{"compound": "amorphous InGaZnO4 (cooled at 270 K/ps)", "system": "O atom (bonded to 1 In, 1 Ga and 1 Zn at 1.84 to 2.14 Å), defect-free, quenched sample 4", "method": "r²SCAN", "remark": "such values missed their lab check; a learned potential made the glass", "quadrupole coupling C_Q of ¹⁷O [MHz]": 4.11, "field-gradient asymmetry η": 0.18}